First-principles data

amorphous InGaZnO4 (cooled at 270 K/ps), O atom (neighbours Ga at 1.83 Å (which has 4 O), Zn at 1.89 Å (4 O), Ga at 1.92 Å (5 O)), defect-free, quenched sample 8, 1 eV broadening, energy scale calibrated to ZnO's measured peak | r2SCAN with a full core hole (remark: such values missed their lab check; a learned potential made the glass) | onset of the O K-edge absorption (where the cross-section reaches 0.25 Mb) 532.51 eV | centroid of the O K-edge absorption (over 528 to 548 eV) 538.89 eV | peak energy of the O K-edge absorption (1st of 4 peaks) 534.8 eV | peak energy of the O K-edge absorption (2nd of 4 peaks) 537.8 eV | peak energy of the O K-edge absorption (3rd of 4 peaks) 540.3 eV | peak energy of the O K-edge absorption (4th of 4 peaks) 544.4 eV
a-InGaZnO (In:Ga:Zn = 1:2:1), mean spectrum of 8 random O atoms, undefected host, quenched structure no. 7, broadening width 1 eV, energies corrected to reproduce the experimental peak in ZnO | r2SCAN with a full core hole (remark: such values missed their lab check; a learned potential made the glass) | onset of the O K-edge absorption (where the cross-section reaches 0.25 Mb) 532.30 eV | centroid of the O K-edge absorption (over 528 to 548 eV) 538.64 eV | peak energy of the O K-edge absorption (1st of 2 peaks) 534.3 eV | peak energy of the O K-edge absorption (2nd of 2 peaks) 537.6 eV